crystal & space group & functional & remark & harmonic average of the effective mass of holes over crystal directions [m_0] \\
\hline
PN₂Cl₅ & P1 & rev-vdW-DF2 & doubtful & 5.493 \\